Calculated properties

Calculations on a freestanding sheet of SnGeSSe<sub>3</sub> with PBE (remark: doubtful: it includes the strain energy of another functional's geometry) yield a mixing energy relative to isostructural Sn<sub>2</sub>SSe<sub>3</sub> and Ge<sub>2</sub>SSe<sub>3</sub> sheets of 13.10 meV atom⁻¹.